Simulation summary

We ran HSE06 on monoclinic La2GeSi2 (C2/m, No. 12) and found that its theoretical electronic band gap is 0.00 eV. When NaLiGe4O9 (Pca21) is calculated with HSE06, the theoretical electronic band gap is 4.80 eV.